Simulation summary

Crystal & Symmetry & Case & Method & Result \\
\hline
EuTl$_3$Si$_7$ & R$\bar{3}$c, rhombohedral & - & PBE+U & V/N 27.2 Å3/atom \\
LaPbAlNbO6 & F-43m & +2% biaxial strain in the (111) plane, other dimensions held & r²SCAN & DOS within ~0.2 eV of E$_F$ 0.527 states/eV per atom; elastic strain energy 11.03 meV atom⁻¹; average in-plane normal stress (+ tensile, − compressive) 6.998 GPa \\